Computed values

Q: What does G0W0@ωB97X-D3(BJ)//ωB97X-D3(BJ) give for gaseous Mg(OH)(hfac) (name: (hexafluoroacetylacetonato)(hydroxo)magnesium) (remark: not checked against measurements)?
A: The ionisation energy of occupied level 14, counted from the highest, degenerate levels grouped is 17.8 eV, the ionisation energy of occupied level 15, counted from the highest, degenerate levels grouped is 19.0 eV, the ionisation energy of occupied level 16, counted from the highest, degenerate levels grouped is 19.0 eV, the ionisation energy of occupied level 17, counted from the highest, degenerate levels grouped is 20.8 eV, the ionisation energy of occupied level 18, counted from the highest, degenerate levels grouped is 21.5 eV and the ionisation energy of occupied level 19, counted from the highest, degenerate levels grouped is 22.5 eV.

Task: estimate the binary-encounter-Bethe (BEB) theory on G0W0 levels//ωB97X-D3(BJ) result for gaseous BCl2(NMe2) (name: dichloro(dimethylamino)borane) (remark: this method missed its lab check).
Answer: peak total electron-impact ionisation cross-section 16.6 Å²

Q: What does RPBE on r²SCAN+rVV10 geometries give for a short-circuited Co(0001)/ZrO2(111)/Co(0001) capacitor with a polar Pca2_1 film (6 cation planes thick, hcp Co strained to fit the film, abrupt single-domain model, polarization counted from cubic fluorite) (remark: not checked against measurements; an electrode reconstructed)?
A: The out-of-plane electric field E_film (negative if opposed to the polarization P) is 0.3 MV/cm.

Q: What does DFT (PBEsol) give for the band of the antisymmetric N-H stretch of NH2 bonded to Al and Hf (one mode per cell) at the reacting site before the step N-H* + N-Hf(NH2)3* → (N)2Hf(NH2)2* + NH3 (earlier: HfCl4 binds at N-H and loses Cl as HCl, then NH3 replaces the grafted group's Cl with NH2, releasing HCl (three times)) on AlN(10-10) slab with a single H adsorbed on every top-layer N and a single NH2 on every top-layer Al (0.9 nm² cell) (remark: not checked against measurements; another conformer than in r2SCAN+rVV10; rough, from few k-points)?
A: The infrared intensity per cell, sum of the two in-plane polarizations is 8.2 km/mol.

Q: What does r2SCAN meta-GGA give for C on Si's site near the interface of nitrided SiO2 on the polar faces of 4H-SiC (2.7 Å into the amorphous SiO2 from interface 2, the C face, (000-1), of 4H-SiC against nitrided SiO2, at a site bonded to 4 O, Fermi level at the VBM of 4H-SiC, against graphite and Si) (remark: one site in one model; not checked against measurements)?
A: The formation energy, charge state 0 is 6.97 eV.

Task: estimate the r2SCAN meta-GGA result for oxygen diffusion in bulk body-centered cubic tantalum (remark: this method missed its lab check).
Answer: E(substitutional O) − E(most stable O state there) 2.17 eV and energy of the O interstitial relative to the lowest-energy O configuration there 0.00 eV

Task: estimate the r²SCAN+rVV10 result for the reaction Al-O + CH3OH → Al-OCH3 + H-O of one molecule with one Al-O bond in non-crystalline LaAlO3 (at one 1.78 Å bond picked for a low transition state and for a low product, with the attacked Al bonded to 4 O, and the leaving O to 3 Al and 1 La at angles of 91°, 92° and 175° to the bond, at the transition state) (remark: a learned potential made the glass; other bonds change too; the attacked bond doesn't fully break).
Answer: QTAIM charge of the attacked Al center 2.49 e, partial charge (Bader) on the leaving O -1.60 e, QTAIM charge of the molecule's O atom -1.30 e and Bader effective charge of the H atom that undergoes transfer 0.63 e

Task: estimate the r²SCAN+rVV10 result for the band of the skeletal bend at Si bonded to C, N and two O (mixed with the Si-C stretch of C bonded to two C and Si; the highest in wavenumber of 3 such; one mode per cell) at the reacting site after the step N-H* + SiPh(OMe)3 → N-SiPh(OMe)2* + MeOH on β-phase Si3N4 (0001) surface with areal densities of 6.0 NH2/nm² and 6.0 NH/nm² (1.5 nm² cell) (remark: such values missed their lab check in r2SCAN+rVV10; the product may have lower forms).
Answer: band position (harmonic approximation) 742 cm⁻¹ and harmonic vibrational frequency upon H-to-D isotopic substitution 710 cm⁻¹

Task: estimate the rev-vdW-DF2 result for iodine loss from adsorbed SiH2I2 (SiH2I2* → SiH2I* + I*) on the Si-terminated C54-TiSi2(111) slab carrying 10.3 preadsorbed CH3/nm² (1.36 nm² cell) (remark: this method missed its lab check on clean surfaces' barriers; the surface itself rearranges; the layer rearranges into a lower form than its reference; the layer has a lower arrangement that the search missed; counts from the reactant's rearranged layer; may include a further rebuilding of the surface; the barrier may be too low, as DFT didn't follow the whole path).
Answer: E_a from the adsorbed reactant 1.75 eV

Task: estimate the r²SCAN+rVV10 result for MoCl5 on fluorinated β-phase Ga2O3(010) with terminal and bridging F densities of 2.9 and 8.7 nm⁻² (coverage 0.73 per nm², intact) (remark: the surface is metastable, as it has a lower form; at best metastable, as a reacted form is lower in r2SCAN+rVV10).
Answer: d_min(Cl_ads-Ga_surf) 2.39 Å, d_min(Mo_ads-F_surf) 2.01 Å and largest change in Mo-Cl bond length on adsorption 0.239 Å

Q: What does r²SCAN-D4/SMD//B3LYP-D4 with no outer waters give for the aqueous conversion of [LaF2(OH)(H2O)5] (distorted square antiprismatic, singlet) to [LaF2(OH)(H2O)2] (trigonal bipyramidal, singlet) (balanced by liquid water) (remark: not checked against measurements)?
A: The Gibbs energy change under standard-state conditions at 25 °C is -14.7 kJ mol⁻¹.

Task: estimate the HSE06 on r²SCAN geometries result for diamond (Fd-3m structure) in which indium substitutes for 3.12% of the carbon atoms (5.5×10²¹ impurities per cubic centimeter) (periodic array of neutral dopants, at the undoped r2SCAN lattice, no spin-orbit coupling) (remark: not checked against measurements; its carriers are neither clearly free nor bound; the valence band edge is ill-defined).
Answer: change in energy with doping of the lowest level arising from valence band edge splitting -1.250 eV, lowest-sublevel spectral weight of the split valence band edge E_v 49 %, doping-induced shift of the second-lowest sublevel of the split valence band edge 1.664 eV and VBM spectral weight (second split component from the bottom) 40 %

Task: estimate the HSE06 hybrid DFT result for a B dopant on a Mg site next to a Li dopant on a Mg site in magnesium monoxide (MgO) (in its lowest form at each charge) (remark: the supercell may bias an open shell's anisotropy; not checked against measurements).
Answer: lowest of the three principal elastic dipole components, charge -1, Fermi level pinned to the VBM (positive = lattice dilation) -3.1 eV, middle eigenvalue of the elastic dipole tensor, charge state -1, E_F at the valence band maximum (positive for lattice expansion) -1.0 eV and maximum eigenvalue of the elastic dipole tensor P_ij for q = -1 and E_F = E_VBM (positive = expansive) 8.2 eV

Q: What does r²SCAN + Landauer transport give for the C-decorated Σ19 (116)/[1-10] STGB in BCC W (interstitial, 3.23 solute atoms per nm²) (remark: this method missed its lab check on pure metals' clean boundaries; the functionals differ widely on the added resistance; may not be converged)?
A: The solute contribution to the specific grain boundary resistance is -0.12 fΩ m², the area-normalized resistance is 1.18 fΩ m², the mean electron reflection probability is 50.9 % and the ballistic Landauer conductance per unit area is 0.4310 ×10¹⁵ S/m².

Task: estimate the r2SCAN meta-GGA result for an O atom (bonded to 1 In, 1 Ga and 1 Zn; 2.02 Å from the defect) at interstitial H (charge -1; as a hydroxyl; nearest metals Ga at 2.3 Å, Zn at 2.5 Å, Zn at 2.8 Å, Ga at 2.9 Å and In at 2.9 Å) in amorphous 2:3:1 indium-gallium-zinc oxide (remark: not checked against measurements; a learned potential made the glass; it may ionize in a larger cell; metals trap two of the electrons, and in HSE06 such forms are almost never as stable as charge +1; without the cell's charged background, about 0.2 eV higher per unit of positive charge; with the core hole its sign may differ).
Answer: initial-state O 1s binding energy relative to the average for oxygen in the defect-free film -0.43 eV and initial-state O 1s core-level binding energy shift relative to the same atom in the defect-free structure 0.22 eV

Task: estimate the r²SCAN+rVV10 result for a 6-layer MoS2 stack with AbA CaC AbA BcB AbA BcB stacking (sites lettered from the bottom, anions in capitals) (remark: not checked against measurements).
Answer: ΔV (electrostatic potential averaged over atomic sites, layer 2 − layer 1, counted from the bottom) 61.3 mV, areal density of electrons transferred upward from layer 1 to layer 2 -1.80 ×10¹² cm⁻², ΔV (electrostatic potential averaged over atomic sites, layer 3 − layer 2, counted from the bottom) -54.9 mV, areal density of electrons transferred upward from layer 2 to layer 3 1.78 ×10¹² cm⁻², ΔV (electrostatic potential averaged over atomic sites, layer 4 − layer 3, counted from the bottom) -55.2 mV and areal density of electrons transferred upward from layer 3 to layer 4 1.79 ×10¹² cm⁻²

Q: What does r2SCAN meta-GGA give for a Fe dopant on a Ta site in tantalum(III) nitride (TaN) (space group P-6m2) (rich limits set by the pure elements or spontaneous vacancies, ignoring other compounds) (remark: not checked against measurements)?
A: The solution energy of Fe under Ta-rich conditions, relative to bulk Fe is 2.74 eV and the solution energy of Fe under N-rich conditions, relative to bulk Fe is 0.08 eV.

Q: What does r²SCAN ΔSCF on r²SCAN+rVV10 geometries give for a Cl atom (in ClH2Si; bonded to Si; accepting an H bond from O) of the adsorbed product of the step O-H* + SiH2Cl2 → O-SiH2Cl* + HCl on OH- and H-passivated Ge(100)-2×1 (one of each per dimer, OH lining one side of the row and H the other) (coverage 0.78 per nm²) (remark: not checked against measurements; the product may have lower forms)?
A: The Cl 2p3/2 core-electron binding energy shift (ΔCEBE) relative to Cl bound to Si in an isolated SiH2Cl2 molecule is -1.87 eV, the Cl 2p3/2 CLS in the initial-state approximation, relative to Cl bonded to Si in isolated SiH2Cl2 molecules is -0.11 eV and the core-hole screening part of the Cl 2p3/2 CLS relative to Cl bonded to Si in an isolated SiH2Cl2 molecule is -1.76 eV.

Task: estimate the r²SCAN-D4/SMD//B3LYP-D4 with 12 explicit outer waters result for the complex formation equilibrium [Ga(H2O)6]³⁺ + C5H7NO4²⁻ ⇄ [Ga(C5H7NO4)(H2O)3]⁺ + 3 H2O in aqueous medium (ligand, in any protonation state: L-glutamate) (remark: the same calculation in ωB97M-V/SMD missed its lab check; the method's mean absolute error on like measurements is 2.9 log units).
Answer: base-10 logarithm of the binding constant K at 25 °C 10.9

Q: What does r2SCAN meta-GGA give for cleavage fracture on (311) planes in ceric oxide (CeO2) (space group Fm-3m) (fluorite-type structure, cut between atomic planes 0.82 Å apart, with O outermost on both sides)?
A: The cleavage stress σ at an opening of 0.15 Å (unrelaxed) is 15.9 GPa, the cleavage stress σ at an opening of 0.3 Å (unrelaxed) is 25.3 GPa, the cleavage stress σ at an opening of 0.45 Å (unrelaxed) is 30.1 GPa, the cleavage stress σ at an opening of 0.6 Å (unrelaxed) is 31.7 GPa, the cleavage stress σ at an opening of 0.64 Å (unrelaxed) is 31.8 GPa and the cleavage stress σ at an opening of 0.8 Å (unrelaxed) is 30.9 GPa.

Task: estimate the HSE06 hybrid DFT result for an oxygen divacancy in hafnium zirconate (HfZrO4) (space group Pc) (on the O site with 2 Hf + 1 Zr neighbours at a mean 2.11 Å and the O site with 2 Hf + 2 Zr neighbours at a mean 2.19 Å, net spin 1 μB at charge -1 and 0 μB at charge -2, in a metastable form at charge -1) (remark: one charge is never the lowest (negative U); such values missed their lab check).
Answer: reorganization energy in charge state -1, from the optimized geometry of charge state -2 0.73 eV, Huang–Rhys factor S for relaxation in charge state -1 from the geometry of charge state -2 27, effective vibrational quantum ħΩ at charge -1 along the generalized coordinate Q between charge states -1 and -2 19 meV, reorganization energy in charge state -2, from the optimized geometry of charge state -1 0.75 eV, Huang–Rhys factor S for relaxation in charge state -2 from the geometry of charge state -1 27 and effective vibrational quantum ħΩ at charge -2 along the generalized coordinate Q between charge states -1 and -2 19 meV

Q: What does r2SCAN meta-GGA give for Os on Mo's site in MoN (space group Pnma) (remark: not checked against measurements; the perfect host can distort, which makes this less sure)?
A: The solution energy of Os relative to bulk Os and bulk Mo is 2.57 eV.

Task: estimate the RPBE//rev-vdW-DF2 result for Ru(PhEt)(chd) adsorbed on Ru(10-15) precovered with 5.9 O per nm² (1.69 nm² cell, PhEt: ethylbenzene, chd: 1,3-cyclohexadiene) (remark: the same calculation in rev-vdW-DF2 missed its lab check on clean surfaces; a bond is so stretched that an adsorbate may be little more than its pieces; the layer rearranges into a higher form than its reference, and a lower one may exist; the search may have missed a lower arrangement of the layer).
Answer: chemisorption or physisorption energy (negative if bound) 0.24 eV

Q: What does DFT-LDA give for the perovskite phase of PbTiO3 ((111) film at +2% biaxial strain, space group Cm, pseudocubic axes a ≤ b ≤ c, single domain at 0 K and fixed strain) (remark: the same calculation in r2SCAN+rVV10 missed its lab check; the cell is polar, so this may be a frozen ferroelectric's response)?
A: The mean static dielectric constant ε_0 is 209, the static dielectric constant perpendicular to the film is 186, the static dielectric constant along a is 284, the static permittivity ε_b is 284 and the total (ionic + electronic) dielectric constant in the c direction is 60.2.

Q: What does r²SCAN + one-dimensional multiphonon theory with HSE06 coupling give for C on Al's site next to a vacancy of O in α-Al2O3 (space group R-3c) (net spin 2 μB at charge -1 and 1 μB at charge -2) (remark: the same atoms are lower as another defect; it has rearranged away from the named sites; depends on where the coupling is taken; such values missed their lab check badly, and real capture can be far faster)?
A: The direct non-radiative multiphonon capture cross-section for electrons at 300 K, defect initially in charge state -1 is 1.5e-22 cm².

Task: estimate the HISS result for indium substituting for aluminum near the interface of amorphous Al2O3 on amorphous InGa3Zn2O8 (1.4 Å into the amorphous Al2O3 from interface 1, at a site bonded to 4 O) (remark: one site in one model; shallow levels aren't counted).
Answer: charge state stable throughout the band gap of amorphous InGa3Zn2O8 0.00 e

Task: estimate the r2SCAN meta-GGA result for an In atom (bonded to 5 O; 2.05 Å from the defect) at an O vacancy (charge +2; the missing O was bonded to 3 In; nearest metals In at 1.9 Å, In at 2.0 Å, In at 2.2 Å, In at 3.7 Å and In at 3.9 Å) in amorphous In-Zn-O with In:Zn = 5:1 (remark: not checked against measurements; a learned potential made the glass; without the cell's charged background, about 0.2 eV higher per unit of positive charge; with the core hole its sign may differ).
Answer: initial-state In 1s binding energy relative to the average for indium in the defect-free film 0.29 eV and initial-state In 1s core-level binding energy shift relative to the same atom in the defect-free structure -0.02 eV

Q: What does DFT-LDA give for HfO2 (polar orthorhombic Pca2₁) doped with Ca on 6.25% of the cation sublattice and charge-balanced by vacancies on 3.12% of O sites ((111) film at -2% biaxial strain, one quasi-random Hf30Ca2O62 cell, uniform polarization reversal with oxygen crossing the cation planes, through Pbcm) (remark: not checked against measurements)?
A: The ΔE_sw (switching barrier) is 140.2 meV per formula unit, the E_reversed − E_initial (dopants fixed in place) is 1.1 meV per formula unit and the spontaneous polarization P_s (half the switched charge along c) is 63.8 μC/cm2.

Task: estimate the DD-PBE0 on HSE06 geometries result for an Os dopant on a Ti site in rutile (titanium(IV) oxide) (charge 0, spin 1, about D2h symmetry, nucleus: O with 3 Ti at 1.95 to 1.97 Å, 4.08 Å from the atom with the most spin, mean of 8 alike).
Answer: isotropic hyperfine interaction with the oxygen-17 nucleus -0.24 MHz, A_dip(¹⁷O) (A∥ = A_iso + 2A_dip) -0.31 MHz, ¹⁷O quadrupolar coupling constant C_Q 1.45 MHz and atomic spin population (Voronoi partitioning) 0.003 electrons

Task: estimate the ωB97M-V//ωB97X-D3(BJ) result for the gas-phase ligand exchange Ti(N(CH3)2)3Cp + SiH2Cl2 → Ti(N(CH3)2)2CpCl + SiH2ClN(CH3)2 (remark: not checked against measurements).
Answer: H(TS) − H(separated reactants) at 298 K on the singlet (S = 0) surface 19.4 kJ mol⁻¹

Q: What does rev-vdW-DF2 on r²SCAN+rVV10 geometries give for one Ar atom in amorphous Y2O3 (at one cell's bottleneck, in a ring of 5 Y and 5 O atoms, centred 1.91 Å from the nearest atom of the undisturbed glass, closest contact Ar to O 2.38 Å) (remark: not checked against measurements; a learned potential made the glass; bonds of the glass change)?
A: The energy barrier for permeation from the gas phase to the highest saddle point on the most favourable path through the glass is 3.07 eV and the diffusion barrier (highest point on the lowest-barrier path through the glass, relative to the lowest-energy site) is 2.57 eV.

Q: What does DFT (PBEsol) give for diffusion of the pair of substitutional Si and a vacancy on Al sites along the (101)[010] symmetric tilt grain boundary in θ-CuAl2 (remark: not checked against measurements; a lower structure of the clean boundary exists)?
A: The segregation energy relative to the same defect in bulk CuAl2 (negative = favourable) is -0.58 eV.